Simulation summary

Crystal; Space group; System; Theory; WF [eV]
AlBeTa₄(110) slab; P4/mcc; -; DFT (r2SCAN); 3.9
W5Si3-type V₅Si₃(211) slab; -; -; DFT (r2SCAN); 4.5
TiSc₅N₆(131) slab; C2/m; -; DFT (r2SCAN); 2.5
ZrHf₂O(010) slab; Cc; -; DFT (r2SCAN); 3.7
BaPt2SnBi; P21/m; (101) surface; DFT (r2SCAN); 2.9
Al₂ZnHf(111) slab; P4/mmm; -; r2SCAN+rVV10; 4.6
In₄Ni₂Mn(101) slab; P4/mmm; -; DFT (r2SCAN); 4.2
γ-Nb₄N₃(100) slab; I4/mmm; -; DFT (r2SCAN); 3.1
Cu₄Rh(121) slab; I4/m; -; DFT (r2SCAN); 4.9
ZnYGe(101̄4) slab; P6₃/mmc; -; r2SCAN+rVV10; 4.0
FeSiB(131) slab; Cmcm; -; DFT (r2SCAN); 4.6
Ru₃YB₂(213̄1) slab; P6/mmm; -; DFT-PBEsol; 4.1
W₅N₆(112̄3) slab; P6₃/mcm; -; DFT (r2SCAN); 4.2
L12 InZr₃(110) slab; -; -; DFT (r2SCAN); 3.9
Sc₄SiTe₃(011̄5) slab; R3̄m; -; DFT (r2SCAN); 3.8
Ruddlesden–Popper V₃Sr₄O₁₀(001) slab; -; -; DFT (r2SCAN); 1.9
ZrAsSe(001) slab; P4/nmm; -; DFT (r2SCAN); 4.5
ordered TiGe₀.₅Si₀.₅(112̄) slab; P2₁/m; -; DFT (r2SCAN); 4.1
Cu₂ThSi₂(112) slab; I4/mmm; -; DFT (r2SCAN); 4.3
VCo; Fd-3m; (111) surface; DFT (r2SCAN); 3.6
GaNi₂Mg₂(111̄) slab; C2/c; spin polarisation off; DFT (r2SCAN); 3.9
In₂RhEu(010) slab; Cmcm; -; DFT (r2SCAN); 2.8
InPd₃Mg₂(213̄1) slab; R3̄m; -; DFT (r2SCAN); 3.8
ReSi; P213; (100) surface; DFT (r2SCAN); 4.6
Ti₆C₅(131) slab; C2/m; -; DFT (r2SCAN); 4.0
B20 PtAl; P213; (110) surface; DFT (r2SCAN); 4.7
InPd₂Dy₂(100) slab; P4/mbm; -; DFT (r2SCAN); 3.9
NiSc₂(100) slab; Fd3̄m; spin polarisation off; r2SCAN+rVV10; 3.4
Re₂La₃O₁₀(111) slab; C2/m; -; DFT (r2SCAN); 4.0
Zn₁₀LaCa(112̄0) slab; P6/mmm; -; DFT (r2SCAN); 3.9
Al₂Ni(331) slab; Fm3̄m; spin polarisation off; DFT (r2SCAN); 4.5
Ag₂LaSb₂(001) slab; P4/nmm; -; r2SCAN+rVV10; 3.9